## zircon-type LuVO4 (I41/amd), +2.4% biaxial strain in the (001) plane, other dimensions held
HSE06+BSE results
remark: doubtful
electron–hole binding energy of the lowest direct excitonic state: 1.210 eV
photon energy of the first optically allowed exciton resonance: 4.031 eV
refractive index at 589 nm including excitonic effects: 2.144

## Rb2GeF4Br2 (I4/mmm, tetragonal), (100)-plane biaxial strain: +2.25%
HSE06+BSE results
electron–hole binding energy of the lowest direct excitonic state: 2.190 eV
photon energy of the first optically allowed exciton resonance: 4.018 eV
refractive index at 589 nm including excitonic effects: 1.675

## VRhGe (F-43m, cubic)
HSE06 hybrid DFT results
remark: without LO-TO splitting
highest optical phonon frequency at Γ: 266 cm^-1

## Tl2PdO2 (Cmc21)
r2SCAN meta-GGA results
directional harmonic mean hole mass ⟨1/m_h*⟩⁻¹: 0.688 m0

## Ni2B (I4/mcm, tetragonal), uniaxially strained by -2.4% along [001]
DFT (PBEsol) results
lowest zone-centre optic mode frequency (negative when imaginary): 163.3 cm^-1

## Hf2Ti2As (P-3m1)
HSEsol results
remark: without LO-TO splitting
highest optical phonon frequency at Γ: 278 cm^-1

## B2NP (P3m1, trigonal)
GFN1-xTB (tight binding) results
bulk modulus B: 218 GPa

## Mo3S5Te (Cm, monoclinic)
GFN1-xTB (tight binding) results
remark: doubtful: it relaxed to a cell whose proportions differ from the given one's by over 8%; without LO-TO splitting
highest optical phonon frequency at Γ: 390 cm^-1